First-principles data

monoclinic Pt$_{4}$GeSi$_{3}$ in Pm
functional: DFT (PBEsol)
mean Pt–neighbor distance (10 nearest neighbors): 2.682 Å

monoclinic AgPtNi$_{2}$Cd$_{3}$Sn$_{3}$ in Pm
functional: DFT (PBE)
mean Pt–neighbor distance (10 nearest neighbors): 2.877 Å
mean Ag–neighbor distance (10 nearest neighbors): 2.878 Å